Simulation summary

Within B2GP-PLYP-D3(BJ)//ωB97X-D3(BJ), gaseous Ta(OH)2 (name: dihydroxotantalum) (remark: a ground state's spin is unsure; spin-contaminated) is found to have a quartet–doublet electronic energy gap (EQ − ED) of 0.10 eV.